DFT results

orthorhombic ZrCoSi [Pnma, orthorhombic] was studied in HISS, where its volume equals 14.3 A^3/atom.
Within DFT (PBEsol), tetragonal Co4Ga [I4/m, tetragonal] ((001) in-plane biaxial strain of -3.6%) is found to have a volume of 10.5 A^3/atom.
Within DFT-LDA, tetragonal La12Zn3Al [P4/mmm, tetragonal] (remark: doubtful: it includes the strain energy of another functional's geometry) is found to have an E_form of -0.08 eV atom⁻¹.
rhombohedral Ga5Al2P3Sb4 [R3m, rhombohedral] was studied in DFT-LDA, where its volume equals 24.3 A^3/atom.
Within r2SCAN meta-GGA, orthorhombic CsMg3ZnPAs2 [Pmm2, orthorhombic] ((010) in-plane biaxial strain of -0.5%) is found to have a volume of 25.1 A^3/atom.
Within MACE-MPA-0 (machine-learned potential), trigonal Ir2AlIn [P-3m1, trigonal] is found to have a volume of 15.4 A^3/atom.
tetragonal UFe2P2 [P4/nmm, tetragonal] ((001) in-plane biaxial strain of +0.5%) was studied in DFT (PBEsol), where its unit-cell edge length a equals 3.881 Å, its lattice parameter c equals 8.776 Å, its crystallographic density D_x equals 10.34 g/cm^3, its average nearest-neighbour interatomic distance equals 2.349 Å, its minimum distance from U to its nearest neighbors equals 2.914 Å and its first-shell U bond distance (max.) equals 3.387 Å.
orthorhombic HfSn2GeO8 [Cmmm, orthorhombic] was studied in MACE-MPA-0 (machine-learned potential), where its polycrystalline shear modulus in the Voigt-Reuss-Hill approximation equals 94.18 GPa, its Hill Young's modulus E_H equals 240.6 GPa, its ν_VRH equals 0.278, its isotropic aggregate V_P equals 6.524 km/s, its v_t (polycrystal) equals 3.620 km/s and its Debye temperature from elastic wave velocities equals 526.2 K.
Ge2S3H2 [R-3] (-1.5% biaxial strain in the (0001) plane) was studied in SevenNet-l3i5+D3(BJ) (machine-learned potential) (remark: doubtful: it relaxed to a cell whose proportions differ from the given one's by over 8%), where its strain energy E_s equals 0.661 meV per atom and its average in-plane stress (tensile positive) equals -0.377 GPa.
Within r2SCAN meta-GGA, InGa2Sb3 [Imm2] is found to have a crystallographic density D_x of 5.551 g/cm^3, an average nearest-neighbour interatomic distance of 2.684 Å, a unit-cell edge length a of 4.430 Å, a lattice parameter b of 13.30 Å, a lattice parameter c of 6.288 Å and a mean distance between the gallium site and the 4 closest atoms of 2.669 Å.
Within r2SCAN meta-GGA, monoclinic SnGe5SeTe5 [Cm, monoclinic] (uniaxial [001] strain of -1.5%) is found to have a first-shell Sn bond distance (max.) of 3.379 Å and a mean transverse normal strain of 0.635 %.
Within DFT (PBEsol), Sr3Ga2O6 [R-3c] is found to have an electron band mass of 0.42 m0.
tetragonal Pd5AuBi [P4/mmm, tetragonal] was studied in r2SCAN meta-GGA, where its crystallographic density D_x equals 12.55 g/cm^3, its average nearest-neighbour interatomic distance equals 2.776 Å, its unit-cell edge length a equals 3.982 Å, its lattice parameter c equals 7.831 Å and its mean distance between the bismuth site and the 8 closest atoms equals 2.760 Å.
Within r2SCAN meta-GGA, monoclinic PbHg5Se6 [C2/m, monoclinic] (remark: without LO-TO splitting) is found to have a top zone-centre optical mode of 190 1/cm.
Within DFT (PBEsol), tetragonal Co4AgPd [P4/mmm, tetragonal] is found to have a volume of 12.2 A^3/atom.
Within SevenNet-0 (machine-learned potential), Rh3AgCu2Al2 [Pmmm] (+1.6% uniaxial strain along [010]) is found to have a volume of 13.8 A^3/atom.
rhombohedral Ti5V2 [R-3m, rhombohedral] was studied in PET-OMat-S (machine-learned potential) (remark: without LO-TO splitting), where its top zone-centre optical mode equals 253 1/cm.
URhGa5 [P4/mmm] (+2.4% uniaxial strain along [100], other dimensions held) was studied in DFT (PBEsol) (remark: without LO-TO splitting), where its top zone-centre optical mode equals 254 1/cm.
Within LAK, tetragonal La2CrRu3P4 [P-4m2, tetragonal] (remark: doubtful) is found to have a magnetic moment of 0.32 Bohr magnetons per atom.
Within MACE-MPA-0 (machine-learned potential), tetragonal In2CS [I-42d, tetragonal] (uniaxial [110] strain of +3%) is found to have a strain energy E_s of 3.605 meV per atom and a uniaxial normal stress (compression negative) of 1.805 GPa.
Within SCAN+rVV10, tetragonal TmMn2Sn2 [I4/mmm, tetragonal] (remark: doubtful: it includes the strain energy of another functional's geometry) is found to have an E_form of -0.23 eV atom⁻¹.
PbSiC2 [Pmm2] (at 1 GPa) was studied in r2SCAN+rVV10, where its unit-cell edge length a equals 2.667 Å, its lattice parameter b equals 3.125 Å, its lattice parameter c equals 7.374 Å, its crystallographic density D_x equals 7.007 g/cm^3, its average nearest-neighbour interatomic distance equals 1.887 Å and its minimum distance from Pb to its nearest neighbors equals 2.520 Å.
Within DFT (PBEsol), monoclinic In2Al2SeS3 [C2/m, monoclinic] (C2/m ordering, 40% unlike pairs) is found to have a density of states N(E) averaged over approximately E_F ± 0.4 eV of 0.076 states/eV per atom and a relative energy taking the Cm atomic ordering with 40% unlike-species pairs as zero of -0.578 meV per atom.
Within r2SCAN-L, trigonal TiWS3Se [P3m1, trigonal] (remark: doubtful: it includes the strain energy of another functional's geometry) is found to have an E_form of -1.02 eV atom⁻¹.
Within PBEsol+SOC, orthorhombic HfCr2N [Cmmm, orthorhombic] is found to have a density of states N(E) averaged over approximately E_F ± 0.2 eV of 0.955 states/eV per atom.
Within DFT (PBEsol), Cd4BeS5 [I-4m2] is found to have an electron band mass of 0.16 m0.
Within DFT-LDA, tetragonal Ba2ZrSnO6 [P4/mmm, tetragonal] is found to have a directionally averaged hole effective mass (harmonic mean) of 1.222 m0.
Within vdW-DF-cx, monoclinic Ba2LaRhO6 [C2/m, monoclinic] is found to have a density of states N(E) averaged over approximately E_F ± 0.2 eV of 0.419 states/eV per atom, a spin polarization near the Fermi level of -78.27 % and a maximum site-projected spin moment of 1.007 μ_B.
triclinic Hg4Se3S [P-1, triclinic] was studied in HSE12 (remark: doubtful: the cells may differ in a second way, such as a distortion that only some of them made, so their differences needn't come from the stated change), where its R(589 nm) equals 23.92 %.
orthorhombic AlMo5 [Cmmm, orthorhombic] ((010) in-plane biaxial strain of +1.5%) was studied in TM, where its density of states N(E) averaged over approximately E_F ± 0.2 eV equals 0.838 states/eV per atom.
hexagonal Mg6MnAs2 [P-62m, hexagonal] (uniaxial [0001] strain of -1.5%) was studied in DFT (PBEsol), where its unit-cell edge length a equals 7.196 Å, its lattice parameter c equals 3.925 Å, its crystallographic density D_x equals 3.308 g/cm^3, its average nearest-neighbour interatomic distance equals 2.765 Å, its minimum distance from As to its nearest neighbors equals 2.712 Å and its first-shell As bond distance (max.) equals 2.944 Å.
Within r2SCAN meta-GGA, Rh2O3(II)-type Fe2O3 ((100) in-plane biaxial strain of -2.25%) is found to have a unit-cell edge length a of 7.668 Å, a lattice parameter b of 4.987 Å, a lattice parameter c of 5.138 Å, a crystallographic density D_x of 5.398 g/cm^3, an average nearest-neighbour interatomic distance of 1.956 Å and a minimum distance from Fe to its nearest neighbors of 1.955 Å. Measurements on unstrained Fe2O3 (trigonal, R-3c) find a density of 5240 kg/m³ (293 K).